{"formula": "cyclic adsorbate cyclo[C(CH2CH3)CH2CH2CH2CHCH] on a Ru(0001) slab", "xc": "rev-vdW-DF2", "net charge of the adsorbed species by Bader analysis [e]": -0.30, "Δφ on adsorption at 1.02 nm² per adsorbate [eV]": -1.25, "wavenumber of the stiffest harmonic adsorbate mode [cm⁻¹]": 3019}
{"formula": "atomic Cl coadsorbed with 23.4 preadsorbed B atoms per nm² on Mo(321)", "case": "1.11 nm² surface supercell", "xc": "rev-vdW-DF2", "remark": "the surface itself rearranges; the layer rearranges into a lower form than its reference", "net charge of the adsorbed species by Bader analysis [e]": -0.67, "work function shift upon adsorption [eV]": 0.19, "wavenumber of the stiffest harmonic adsorbate mode [cm⁻¹]": 394}
{"formula": "Ir(CH3C(O)CC(CH3)O)(acac)2 adsorbed on Ir(211)", "case": "acac: acetylacetonate", "xc": "rev-vdW-DF2", "net charge of the adsorbed species by Bader analysis [e]": -0.68, "Δφ on adsorption at 1.82 nm² per adsorbate [eV]": -1.28, "wavenumber of the stiffest harmonic adsorbate mode [cm⁻¹]": 3056}
{"formula": "adsorbed SiCl4 on a hydroxylated monoclinic HfO2(-111) slab with 2.3 terminal OH, 2.3 bridging OH and 2.3 H2O per square nanometre", "case": "adsorbed as the whole molecule, 0.76 per square nanometre", "xc": "r2SCAN+rVV10", "remark": "at best metastable, as a reacted form is lower in r2SCAN+rVV10; a bond of the surface opens", "net charge of the adsorbed species by Bader partitioning [e]": 0.04, "E_vac(after adsorption) − E_vac(before adsorption) [eV]": 0.95}
{"formula": "pyrrole adsorbed on α-quartz SiO2(0001) with 9.7 geminal silanols per nm²", "case": "adsorbed as the whole molecule, 0.70 per square nanometre", "xc": "r2SCAN+rVV10", "net charge of the adsorbed species by Bader partitioning [e]": 0.05, "E_vac(after adsorption) − E_vac(before adsorption) [eV]": -0.14}
{"formula": "SiH2(NMe2)2 adsorbed on fluorinated α-Al2O3(0001), with 15.3 bridging F per nm²", "case": "coverage 0.73 per nm², intact", "xc": "r2SCAN+rVV10", "net charge of the adsorbed species by Bader partitioning [e]": 0.04, "E_vac(after adsorption) − E_vac(before adsorption) [eV]": -0.33}
{"formula": "CH3O on the Sc/Si-terminated ScSi(010) surface (c < a < b setting)", "xc": "rev-vdW-DF2", "net charge of the adsorbed species by Bader analysis [e]": -0.77, "Δφ on adsorption at 1.16 nm² per adsorbate [eV]": 0.00, "wavenumber of the stiffest harmonic adsorbate mode [cm⁻¹]": 2931}
{"formula": "SiH3(NiPr2) on clean NiAl(110)", "case": "adsorbed as the whole molecule, 1.08 per square nanometre", "xc": "r2SCAN+rVV10", "remark": "partly dissociated, with a bond stretched by over 18%", "net charge of the adsorbed species by Bader partitioning [e]": -0.20, "Δφ upon adsorption [eV]": -1.07}
{"formula": "Hf(NMe2)4 adsorbed on 4H-SiC(0001), with one H on each top Si atom", "case": "adsorbed as the whole molecule, 1.02 per square nanometre", "xc": "r2SCAN+rVV10", "net charge of the adsorbed species by Bader partitioning [e]": -0.01, "E_vac(after adsorption) − E_vac(before adsorption) [eV]": -0.07}
{"formula": "BCl3 on clean GaAs(110)", "case": "adsorbed as the whole molecule, 0.74 per square nanometre", "xc": "r2SCAN+rVV10", "net charge of the adsorbed species by Bader partitioning [e]": -0.47, "E_vac(after adsorption) − E_vac(before adsorption) [eV]": 0.35}
{"formula": "F2(ads) on surface-fluorinated monoclinic-phase ZrO2(-111) with 18.0 F per 100 Å²", "case": "adsorbed as the whole molecule, 0.75 per square nanometre", "xc": "r2SCAN+rVV10", "remark": "the surface is metastable, as it has a lower form; at best metastable, as a reacted form is lower in r2SCAN+rVV10", "net charge of the adsorbed species by Bader partitioning [e]": -0.01, "E_vac(after adsorption) − E_vac(before adsorption) [eV]": -0.08}
{"formula": "Zr(NEtMe)4 adsorbed on β-Si3N4(0001) with 6.0 NH2 and 6.0 NH per nm²", "case": "coverage 0.67 per nm², intact", "xc": "r2SCAN+rVV10", "net charge of the adsorbed species by Bader partitioning [e]": 0.01, "E_vac(after adsorption) − E_vac(before adsorption) [eV]": -0.08}
{"formula": "CO2 adsorption complex on OH-covered amorphous InGaZnO4, with 6.9 OH groups/nm²", "case": "adsorbed as the whole molecule, 0.86 per square nanometre", "xc": "r2SCAN+rVV10", "remark": "one small patch, and a learned potential made the glass; the surface is metastable, as it has a lower form; at best metastable, as a reacted form is lower in r2SCAN+rVV10; a bond of the surface opens", "net charge of the adsorbed species by Bader partitioning [e]": -0.20, "E_vac(after adsorption) − E_vac(before adsorption) [eV]": 0.79}
{"formula": "SiMe3(NMe2) adsorbed on Si0.5Ge0.5(100)-(2×1), with one Cl on each dimer atom", "case": "adsorbed as the whole molecule, 0.82 per square nanometre", "xc": "r2SCAN+rVV10", "remark": "one random arrangement of the alloy", "net charge of the adsorbed species by Bader partitioning [e]": 0.05, "E_vac(after adsorption) − E_vac(before adsorption) [eV]": -0.23}
{"formula": "cyclic adsorbate cyclo[CCH2CH2CHCHCH2CHCH] on a Rh(211) slab", "xc": "rev-vdW-DF2", "net charge of the adsorbed species by Bader analysis [e]": -0.22, "Δφ on adsorption at 1.07 nm² per adsorbate [eV]": -0.95, "wavenumber of the stiffest harmonic adsorbate mode [cm⁻¹]": 3024}
{"formula": "CFO/Co(0001) adsorption system", "xc": "rev-vdW-DF2", "net charge of the adsorbed species by Bader analysis [e]": -0.54, "Δφ on adsorption at 0.85 nm² per adsorbate [eV]": 0.33, "wavenumber of the stiffest harmonic adsorbate mode [cm⁻¹]": 1425}
{"formula": "AlCl3 adsorbed on the bare (111) facet of Cu", "case": "adsorbed as the whole molecule, 1.14 per square nanometre", "xc": "r2SCAN+rVV10", "net charge of the adsorbed species by Bader partitioning [e]": -0.01, "Δφ upon adsorption [eV]": 0.53}
{"formula": "HfCl4 on Si(110) whose top Si atoms each carry one H", "case": "adsorbed as the whole molecule, 0.80 per square nanometre", "xc": "r2SCAN+rVV10", "net charge of the adsorbed species by Bader partitioning [e]": -0.02, "E_vac(after adsorption) − E_vac(before adsorption) [eV]": 0.09}
{"formula": "ZrCl2 adsorbed on Si-terminated ZrSi2(021) (axes c < a < b)", "xc": "rev-vdW-DF2", "net charge of the adsorbed species by Bader analysis [e]": 0.39, "Δφ on adsorption at 0.92 nm² per adsorbate [eV]": 0.37, "wavenumber of the stiffest harmonic adsorbate mode [cm⁻¹]": 370}
{"formula": "ZnEt2 adsorbed on a free monolayer of h-BN", "case": "coverage 0.74 per nm², intact", "xc": "r2SCAN+rVV10", "net charge of the adsorbed species by Bader partitioning [e]": -0.01, "E_vac(after adsorption) − E_vac(before adsorption) [eV]": 0.04}
{"formula": "F(ads) on bare Ni(100), atomic adsorption", "case": "θ = 1.04 nm⁻²", "xc": "r2SCAN+rVV10", "net charge of the adsorbed species by Bader partitioning [e]": -0.72, "Δφ upon adsorption [eV]": 0.05, "adsorbate spin magnetic moment from Hirshfeld partitioning (absolute value) [μ_B]": 0.09}
{"formula": "SiF4 adsorbed on Ge(100)-(2×1), with one Cl on each dimer atom", "case": "coverage 0.78 per nm², intact", "xc": "r2SCAN+rVV10", "net charge of the adsorbed species by Bader partitioning [e]": -0.04, "E_vac(after adsorption) − E_vac(before adsorption) [eV]": -0.01}
{"formula": "HfCp(NMe2)3 adsorbed on bare rutile TiO2(110)", "case": "coverage 0.87 per nm², intact", "xc": "r2SCAN+rVV10", "remark": "at best metastable, as a reacted form is lower in r2SCAN+rVV10", "net charge of the adsorbed species by Bader partitioning [e]": 0.22, "E_vac(after adsorption) − E_vac(before adsorption) [eV]": -1.55}
{"formula": "iPrOH adsorbed on TiN(111), with a full layer of NH in the places of the next N", "case": "coverage 1.08 per nm², intact", "xc": "r2SCAN+rVV10", "remark": "an idealized termination", "net charge of the adsorbed species by Bader partitioning [e]": -0.02, "Δφ upon adsorption [eV]": 0.21}